Simulation summary

Compound  Symmetry  Case  Method  Remark  Result
ordered HgS$_{0.5}$Se$_{0.5}$  P3m1, no. 156  neutral Hg$_{\mathrm{Se}}$ center, biaxially strained by -3% in the (0001) plane, supercell of 36 atoms, pure-element chemical potentials  r²SCAN+D3(BJ)  doubtful: it includes the strain energy of another functional's geometry  formation enthalpy 1.7 eV
TaSnTiS$_6$  R3, no. 146  -  r²SCAN+D3(BJ)  -  lattice parameter a 6.189 angstrom; lattice constant c 17.22 angstrom; D$_{calc}$ 4.709 g cm⁻³; nearest-neighbor distance averaged over all atoms 2.434 angstrom; mean interlayer distance 5.739 angstrom
AlB2-type NbB$_2$  -  neutral N$_{\mathrm{i}}$ center, 24-atom supercell  r²SCAN  -  DOS near E$_F$ (about ±0.4 eV) 0.304 states/eV per atom
Pt  Fm-3m, no. 225  -  PBEsol  doubtful  DOS near E$_F$ (about ±0.4 eV) 1.477 states/eV per atom
Bi$_2$Cu$_3$  P-3m1, no. 164  -  PBE+D3(BJ)  -  lattice parameter a 4.108 angstrom; lattice constant c 6.749 angstrom; D$_{calc}$ 10.25 g cm⁻³; nearest-neighbor distance averaged over all atoms 2.584 angstrom; mean interlayer distance 6.749 angstrom
WMoSe3Te  P3m1  neutral Mo-on-W antisite, 24-atom cell  HSE06@PBE  -  calculated max. energy gap near E$_F$ 1.098 eV; calculated E$_{gap}$ (HOMO-LUMO) 1.098 eV
orthorhombic CuSrO$_2$  -  -  LDA  -  DOS near E$_F$ (about ±0.4 eV) 0.184 states/eV per atom
Si$_2$CGe  P3m1, no. 156  neutral Si$_{\mathrm{Ge}}$ center (site 2 of 2), 32-atom simulation cell, with respect to the elemental phases  RPBE  doubtful: it includes the strain energy of another functional's geometry  formation enthalpy -0.5 eV
ZnBe$_3$O$_4$  Amm2, no. 38  (0 1 0) face, film 10.2 angstroms in thickness  PBE+D3  doubtful: it includes the strain energy of another functional's geometry  γ$_{surf}$ 3.9 J/m2
TiHfGeSi$_3$  C2, no. 5  -  r²SCAN  -  mean atomic volume 15 Å³/atom
Os$_4$CeP$_{12}$  Im-3, no. 204  As$_{\mathrm{P}}$ center, 1-in-24 replacement  PBE  doubtful: it includes the strain energy of another functional's geometry  substitution energy 0.7 eV
Si$_5$C  I-4m2, no. 119  (1 0 0) face, film thickness: 7.1 Å, termination: H  PBEsol  -  film thickness t between the outermost non-hydrogen atom centers 5.609 angstrom; shortest distance between non-H atoms 1.900 angstrom